DFT results

At the HSE06 hybrid DFT level, a H interstitial in N₂OSi₂ in Cmc2₁, no. 36 (remark: a lower state may be missing) shows a maximum stable charge state of 1 e and a lowest thermodynamically stable charge state of -1 e. According to optB88-vdW on rev-vdW-DF2 geometries, an ordered monolayer of the phosphonic acid C12H24F3O3P (R-PO(OH)2 → RPO3H* + ½ H2, R = 12,12,12-trifluorododecyl) on unmodified molybdenum (110) (3.58 molecules per nm², 1 per cell) (remark: this kind of calculation missed its lab check; such changes were mostly too negative; noisy by about 0.05 eV) has a work-function modification Δϕ due to the coating of -0.85 eV. At the LAK on r2SCAN geometries level, Al-doped 3C-SiC (F-43m, 4.5×10²⁰ cm⁻³, 0.926% of Si sites substituted) (periodic array of neutral dopants, at the undoped r2SCAN lattice, no spin-orbit coupling) (remark: the same calculation in HSE06 missed its lab check) shows a m*_opt (holes) of 0.738 mₑ and a bare plasma frequency ωp of 0.915 eV. According to r2SCAN meta-GGA, Ru replacing Si at the (011) twin boundary of C54-type TiSi₂ (0.88 solute atoms per nm², with a the shortest axis and c the longest) has a nearest-neighbor Ru-Si distance (shortest) of 2.38 angstrom, a nearest-neighbor Ru-Ti distance (shortest) of 2.53 angstrom, a q_Bader(Ru solute) of -1.01 e and a change in grain boundary normal expansion with respect to the clean boundary of 0.01 angstrom. According to DFT (PBEsol), ThCr2Si2-type Co₂ScSi₂ (r2SCAN structure) has an average carrier speed at the Fermi level of 4.39 ×10⁵ m/s. At the rev-vdW-DF2 level, AlH(CH₂CHCH₂)(a) → Al(CH₂CHCH₂)(a) + H(a) on NiAl(110)-Al/Ni shows a breaking Al-H bond distance at the TS of 2.56 angstrom, a TS imaginary mode frequency with a frozen slab (absolute value) of 318 cm^-1, a net Bader charge of the adsorbate at the transition state of 0.45 e and a zero-point energy correction to the forward activation energy of -0.05 eV. At the HSE06 on r2SCAN+rVV10 geometries level, Er-doped tetragonal (P42/nmc) HfO₂ with Er on 18.8% of cation sites and compensating vacancies on 4.69% of O sites (stress-free, one quasi-random Hf26Er6O61 cell) (remark: not checked against measurements; the tetragonal cell is distorted, and is tetragonal only on average; nearer to cubic than to tetragonal; 4f levels left out) shows a theoretical energy band gap (counting any defect levels) of 5.87 eV. According to harmonic transition-state theory on RPBE//rev-vdW-DF2, the reaction Pt(MeCp)(CH3)3* → Pt(cyclo[C(CH2)CHCHCHCH])(CH3)3* + H* on Si-terminated PtSi(011) (axes b < a < c) (remark: a pose with a barely broken bond is lower) has a log10 kb (s⁻¹ per site, unit coverages) at 300 °C of 0.4. According to rev-vdW-DF2 with HSE06 band edges, Pb on the Zr site in HfO₄Zr in P1̄, no. 2 (an ordered alloy, with the pure elements as reservoirs) (remark: not checked against measurements) has an energy of defect formation with the Fermi level at the gap centre of 8.52 eV and a favored charge state for the Fermi level at the gap center of 0.00 e. At the scalar-relativistic r2SCAN level, an isolated pair of neutral Na and Ir atoms (lowest electronic state found) shows an E(next) − E(lowest) for the electron configurations found at R = 0.6 Å of 0.53 eV, an E(next) − E(lowest) for the electron configurations found at R = 0.7 Å of 0.60 eV, an E(next) − E(lowest) for the electron configurations found at R = 0.8 Å of 0.70 eV, an E(next) − E(lowest) for the electron configurations found at R = 0.9 Å of 0.16 eV, an E(next) − E(lowest) for the electron configurations found at R = 1.5 Å of 0.37 eV and an E(next) − E(lowest) for the electron configurations found at R = 1.6 Å of 0.46 eV. At the HSE06 hybrid DFT level, an O vacancy near the interface of amorphous Al2O3 on amorphous InGa3Zn2O8 (2.4 Å into the amorphous InGa3Zn2O8 from interface 1, at a site bonded to 2 Ga + 2 Zn) (remark: one site in one model; a metastable level; the glass itself may hold the carrier; includes a wider rearrangement of the stack; not converged with the cell's size; this method missed its lab check; includes rebonding) shows a vertical transition level relative to the a-InGa₃Zn₂O₈ valence band maximum, q = +1 → 0 of 3.68 eV, a lattice relaxation energy following the vertical +1 → 0 transition of 1.32 eV, a vertical transition level relative to the a-InGa₃Zn₂O₈ valence band maximum, q = 0 → +1 of 0.69 eV, a lattice relaxation energy following the vertical 0 → +1 transition of 1.67 eV and a total mass-weighted displacement, +1/0 of 31.5 amu^½ Å. According to LAK on r2SCAN geometries, an H atom (neighbours Ga at 1.62 Å (which has 3 O), In at 1.92 Å (4 O); nearest O at 2.53 and 2.53 Å) at an O vacancy holding one H (charge -1; as H on metal; the missing O was bonded to 1 In, 1 Ga and 2 Zn; nearest metals Zn at 1.7 Å, Zn at 1.8 Å, Ga at 1.8 Å, In at 2.6 Å and Zn at 3.3 Å) in a-InGaZnO₄ model prepared by cooling at 270 K/ps (remark: such values missed their lab check, which had only other elements; a learned potential made the glass; it may ionize in a larger cell; metals trap two of the electrons, and in HSE06 such forms are almost never as stable as charge +1) has a ²H quadrupole coupling C_Q (eQV_zz/h) of 0.095 MHz and an asymmetry parameter η of the electric field gradient tensor of 0.10. According to transition-state theory on r2SCAN+rVV10, the reaction O-H* + Ru(tmm)(CO)3 → O-Ru(CO)3(tmm·H)* (Ru(tmm)(CO)3 = tricarbonyl(trimethylenemethane)ruthenium) at a full inhibitor layer of ethanol (bound by EtOH + OH* → C2H5O* + H2O; 5.4 per nm²) on amorphous Al2O3 with 7.2 OH per nm² (1.11 nm² cell, gas at 10 Pa) (remark: not checked against measurements; from a constrained structure, not a true saddle; one patch of a glass that a learned potential made; the slab has a lower form; with estimated vibrations) has a log10 A (s⁻¹), reaction from the adsorbed state, 250 °C of 12.0 and a log10 of the rate constant from the adsorbed state in s⁻¹ at 250 °C of -30.5. At the r2SCAN+rVV10 level, Mg-doped zinc-blende ZnO (50% of cations replaced) (stress-free, one quasi-random Zn24Mg24O48 cell) (remark: not checked against measurements) shows a ΔE vs. wurtzite (B4) of 36.1 meV per formula unit. According to DD-PBE0, F on O's site in amorphous In-Zn oxide (In:Zn = 1:5) (at an O site originally bonded to Zn at 1.93 Å, Zn at 1.99 Å, Zn at 2.04 Å, Zn at 2.07 Å) (remark: a learned potential made the glass; not checked against measurements; one site in one model) has a (+/−) CTL below the CBM of -0.85 eV. At the DD-RSH-CAM level, La on the Si site in hafnon (HfO₄Si) shows a shortest La–O bond length, q = +3 of 2.04 angstrom, an off-center distance of the La dopant, charge state +3 of 1.25 angstrom, a shortest La–O bond length, q = +2 of 2.12 angstrom, an off-center distance of the La dopant, charge state +2 of 0.70 angstrom, a shortest La–O bond length, q = +1 of 2.12 angstrom and an off-center distance of the La dopant, charge state +1 of 0.70 angstrom.